HfMn12 (C2)
functional: DFT (r2SCAN)
N_5d(E_F) of Hf in states/(eV·Hf atom): 0.54
N_3d(E_F) of Mn in states/(eV·Mn atom): 0.44

Ta6Rh5Ir (Immm)
functional: DFT (r2SCAN)
N_5d(E_F) of Ta in states/(eV·Ta atom): 0.85
N_4d(E_F) of Rh in states/(eV·Rh atom): 0.36
N_5d(E_F) of Ir in states/(eV·Ir atom): 0.33

Ca3AgAu3 (Imm2)
functional: DFT (r2SCAN)
N_3d(E_F) of Ca in states/(eV·Ca atom): 0.37
N_4d(E_F) of Ag in states/(eV·Ag atom): 0.030
N_5d(E_F) of Au in states/(eV·Au atom): 0.038

NbRuRhSn (I-4m2)
functional: DFT (r2SCAN)
N_4d(E_F) of Nb in states/(eV·Nb atom): 0.62
N_4d(E_F) of Ru in states/(eV·Ru atom): 0.32
N_4d(E_F) of Rh in states/(eV·Rh atom): 0.33
N_5s(E_F) of Sn in states/(eV·Sn atom): 0.006
N_5p(E_F) of Sn in states/(eV·Sn atom): 0.11

La8Ga2Bi (C2/m)
functional: DFT (r2SCAN)
N_5d(E_F) of La in states/(eV·La atom): 0.99
N_4f(E_F) of La in states/(eV·La atom): 0.13
N_4s(E_F) of Ga in states/(eV·Ga atom): 0.034
N_4p(E_F) of Ga in states/(eV·Ga atom): 0.29
N_6s(E_F) of Bi in states/(eV·Bi atom): 0.037
N_6p(E_F) of Bi in states/(eV·Bi atom): 0.16

DyPt3B (P4mm)
functional: DFT (r2SCAN)
N_5d(E_F) of Dy in states/(eV·Dy atom): 0.18
N_5d(E_F) of Pt in states/(eV·Pt atom): 0.084
N_2p(E_F) of B in states/(eV·B atom): 0.11

Sr3Zn4Sn2 (C2/m)
functional: DFT (r2SCAN)
N_4d(E_F) of Sr in states/(eV·Sr atom): 0.52
N_3d(E_F) of Zn in states/(eV·Zn atom): 0.005
N_5s(E_F) of Sn in states/(eV·Sn atom): 0.011
N_5p(E_F) of Sn in states/(eV·Sn atom): 0.23

In3Te2Se2 (C2/m)
functional: r2SCAN+rVV10
N_5s(E_F) of In in states/(eV·In atom): 0.17
N_5p(E_F) of In in states/(eV·In atom): 0.067
N_5s(E_F) of Te in states/(eV·Te atom): 0.011
N_5p(E_F) of Te in states/(eV·Te atom): 0.19
N_4p(E_F) of Se in states/(eV·Se atom): 0.12